HSE06 ΔSCF on r²SCAN+rVV10 geometries gives a Ta atom (in C12H29N3Ta; bonded to 3 N, and to 3 O of the surface) of the adsorbed product of the step O-H* + Ta(NtBu)(NEt2)3 → O-Ta(NtBu)(NEt2)2* + HNEt2 on hydroxylated m-HfO2(001) at a bridging OH coverage of 7.6 nm⁻² (coverage 0.95 per nm²) (remark: not checked against measurements; the product may have lower forms; less sure for a transition metal in a compound) a core-level Ta 4f7/2 binding-energy shift (relative to Ta bonded to 4 N in gaseous Ta(NtBu)(NEt2)3) of 0.48 eV.